With rev-vdW-DF2, we obtain for the ordered Hf<sub>0.8</sub>Ti<sub>0.2</sub>C (1 0 0) surface (I4/m, No. 87) (10.8 Å thick film) a WF of 4.09 eV.
With PET-OMat-S (machine-learned potential), we obtain for PbGe<sub>5</sub>Se<sub>6</sub> (P-62m, No. 189) a Debye temperature from elastic constants of 195.7 K.
Calculations on In<sub>5</sub>S<sub>7</sub> (C2/m, No. 12) with HISS yield a density of states N(E) averaged over approximately E<sub>F</sub> ± 0.4 eV of 0.102 states/eV per atom.
With DFT (PBEsol), we obtain for a neutral Se vacancy (site 1 of 3) in a sheet of Hf3TiS5Se3 (36-atom cell) (remark: doubtful) a WF of 5.11 eV.
With HSE06 hybrid DFT, we obtain for a magnesium substitutional on indium (11-fold site) in In<sub>5</sub>PdCa (P4/mmm, No. 123) (sublattice concentration 1/20) a substitutional energy of -0.13 eV.
Calculations on a platinum substitutional on nickel in half-Heusler NiTiSb (sublattice concentration 1/8) with HSE06 hybrid DFT yield a density of states N(E) averaged over approximately E<sub>F</sub> ± 0.4 eV of 0.616 states/eV per atom.
With r2SCAN+SOC, we obtain for GaMn<sub>2</sub>Mo (Fm-3m, No. 225) (remark: doubtful) a calculated bandgap of 0.00 eV.
Calculations on the (100) surface of Ge9C (Imm2) (5.8 Å film) with HSE06 hybrid DFT yield a density of states N(E) averaged over approximately E<sub>F</sub> ± 0.2 eV of 0.276 states/eV per atom.
Calculations on Sn<sub>2</sub>ZnLu (P4/nmm, No. 129) with r2SCAN meta-GGA yield a volume per atom of 22.2 A^3/atom.
Calculations on ordered MgAl<sub>0.5</sub>Ga<sub>1.5</sub>O<sub>4</sub> (R-3m, No. 166) with DFT-LDA (remark: doubtful: it includes the strain energy of another functional's geometry) yield a heat of formation of -2.69 eV/atom.
With r2SCAN+rVV10, we obtain for a chlorine substitutional on oxygen (4-fold site) in VCuMgO<sub>4</sub> (Cmcm, No. 63) (sublattice concentration 1/16) a total spin moment per cell of 1 Bohr magnetons and a maximum local spin moment of 0.750 Bohr magnetons.
Calculations on Y substituting for Ca in CaAg2 (Imma) (1 in 8) with DFT (PBEsol) yield a density of states N(E) averaged over approximately E<sub>F</sub> ± 0.4 eV of 0.454 states/eV per atom.